Computed values

## TaVRh6 [P4/mmm], neutral H interstitial, 32-atom cell, from the pure elements
PET-OMAD-S (machine-learned potential) results
energy of formation: 0.10 eV